Calculated properties

Formula, Space group, Case, Method, Remark, Result
rhombohedral Ti5N4, R-3m, using the Hf5N4 cell parameters, DFT-PBEsol, "doubtful: a control may not isolate what it is meant to, or may not be quite as described", density of states within about 0.2 eV of the Fermi level 0.669 states/eV per atom
CaIr2Ga2, P4/mbm, -, SCAN, -, density of states within about 0.2 eV of the Fermi level 0.263 states/eV per atom
tetragonal NdPt2SiGe, I4mm, "+2.4% shear, axes [001] and [100]", MS0, -, density of states within about 0.2 eV of the Fermi level 0.763 states/eV per atom; spin polarisation near the Fermi level 0.90 %; largest spin moment on one atom 2.654 μB
TiTa2MoO6, R3, -, DFT-r2SCAN, -, density of states within about 0.2 eV of the Fermi level 0.234 states/eV per atom; spin polarisation near the Fermi level 87.72 %; largest spin moment on one atom 0.912 μB
Zr2GeC MAX phase, -, "biaxial ε_∥ = +2.25%, (0001) plane", DFT-r2SCAN, -, "density of states within about 0.2 eV of the Fermi level 0.398 states/eV per atom; energy relative to the unstrained cell 13.86 meV/atom; mean in-plane stress, positive in tension 5.785 GPa"
orthorhombic Ca4Ga3Ge, Pmm2, using the Sr4Ga3Ge cell parameters, vdW-DF2, -, density of states within about 0.2 eV of the Fermi level 0.657 states/eV per atom
monoclinic VPtS4, P2/m, -, DFT-r2SCAN, -, density of states within about 0.2 eV of the Fermi level 0.417 states/eV per atom; spin polarisation near the Fermi level 67.31 %; largest spin moment on one atom 1.299 μB
tetragonal TaAg, P4/nmm, -, WC, -, density of states within about 0.2 eV of the Fermi level 0.822 states/eV per atom; mean Fermi velocity 4.076 10⁵ m/s
monoclinic AuAg2Sn4, C2/m, "biaxial ε_∥ = +3%, (001) plane", HSE12s, -, density of states within about 0.2 eV of the Fermi level 0.344 states/eV per atom
ZrSe3, Cmcm, on the lattice of TiSe3, rev-vdW-DF2, -, density of states within about 0.2 eV of the Fermi level 0.295 states/eV per atom
rhombohedral PbIn2O4, R-3m, -, DFT (LDA), -, density of states within about 0.2 eV of the Fermi level 0.144 states/eV per atom
Mg4RhPd2Ag, R-3m, -, DFT-r2SCAN, -, density of states within about 0.2 eV of the Fermi level 0.400 states/eV per atom
MgLa4Ag2Zn, R-3m, -0.5% uniaxial strain along [0001], DFT-HSE06, -, "density of states within about 0.2 eV of the Fermi level 0.926 states/eV per atom; energy relative to the unstrained cell 0.151 meV/atom; uniaxial stress, positive in tension -0.347 GPa"
monoclinic ordered Zr0.5Ti0.5N, C2/m, uniaxial strain ∥ [100]: -3%, MS2, -, density of states within about 0.2 eV of the Fermi level 0.380 states/eV per atom
tetragonal La2Ni3MnSn4, P-4m2, -, AM05, not the ground state, density of states within about 0.2 eV of the Fermi level 0.682 states/eV per atom; spin polarisation near the Fermi level -4.91 %; largest spin moment on one atom 3.476 μB
rhombohedral AgInBi, R3m, -, DFT-PBEsol, -, density of states within about 0.2 eV of the Fermi level 0.404 states/eV per atom
cubic perovskite BaNbO3, Pm-3m, "+1% biaxial strain in the (111) plane, other dimensions held", DFT-HSE06, -, density of states within about 0.2 eV of the Fermi level 0.180 states/eV per atom
cubic Hf3AuN, Pm-3m, -, DFT-HSE06, -, density of states within about 0.2 eV of the Fermi level 0.353 states/eV per atom
Ti3MoAl2, P4/mmm, at 8 GPa, WC, -, density of states within about 0.2 eV of the Fermi level 0.633 states/eV per atom
MgAg2Zn, P4/mmm, on the lattice of MgAg2Sn, rMGGAC, -, density of states within about 0.2 eV of the Fermi level 0.305 states/eV per atom
tetragonal ordered BaMg0.75Zn0.25, P4/mmm, "biaxial ε_∥ = +1.2%, (001) plane", DFT-r2SCAN, -, "density of states within about 0.2 eV of the Fermi level 0.805 states/eV per atom; energy relative to the unstrained cell 0.798 meV/atom; mean in-plane stress, positive in tension 0.258 GPa"
rhombohedral NiAg6, R-3m, -, rSCAN, -, density of states within about 0.2 eV of the Fermi level 0.364 states/eV per atom
tetragonal LaCdIn2Al4, P4/mmm, uniaxial strain ∥ [110]: +1.5%, DFT-HSE06, -, density of states within about 0.2 eV of the Fermi level 0.296 states/eV per atom
hexagonal Fe2Co7, P-62m, -, DFT-r2SCAN, -, density of states within about 0.2 eV of the Fermi level 0.800 states/eV per atom; spin polarisation near the Fermi level -67.52 %; largest spin moment on one atom 2.796 μB
FeMn2PtNi4, Pmmm, -, DFT-PBEsol, not the ground state; doubtful: it relaxed to a cell whose proportions differ from the given one's by over 8%, density of states within about 0.2 eV of the Fermi level 1.096 states/eV per atom; spin polarisation near the Fermi level 28.41 %; shear modulus (Hill average) 95.84 GPa; Young's modulus (Hill average) 246.6 GPa; largest spin moment on one atom 2.936 μB; Poisson's ratio (Hill average) 0.287
Ti5MoRh4, P4/mmm, -, DFT (LDA), -, density of states within about 0.2 eV of the Fermi level 0.909 states/eV per atom
trigonal HfTa6Nb2, P-3m1, -, DFT-HSE06, -, density of states within about 0.2 eV of the Fermi level 1.002 states/eV per atom
1T-TiSe2, -, uniaxial strain ∥ [1-100]: +1.5%, rev-vdW-DF2, -, "density of states within about 0.2 eV of the Fermi level 0.337 states/eV per atom; mean Fermi velocity 3.603 10⁵ m/s; energy relative to the unstrained cell 1.318 meV/atom; uniaxial stress, positive in tension 1.496 GPa"
hexagonal YAgAl, P-62m, -, DFT-r2SCAN, -, density of states within about 0.2 eV of the Fermi level 0.569 states/eV per atom; energy relative to the Imm2 structure 25.24 meV/atom
hexagonal ordered TiP0.5Sb0.5, P63/mmc, -, vdW-DF2, -, density of states within about 0.2 eV of the Fermi level 0.494 states/eV per atom
SiMnSe4, C2/m, +0.5% biaxial strain in the (100) plane, r2SCAN+rVV10, -, "density of states within about 0.2 eV of the Fermi level 0.129 states/eV per atom; spin polarisation near the Fermi level 23.78 %; largest spin moment on one atom 3.270 μB; energy relative to the unstrained cell 0.431 meV/atom; mean in-plane stress, positive in tension 0.616 GPa"
cubic SrZn4Sn, F-43m, -, DFT-PBEsol, -, density of states within about 0.2 eV of the Fermi level 0.452 states/eV per atom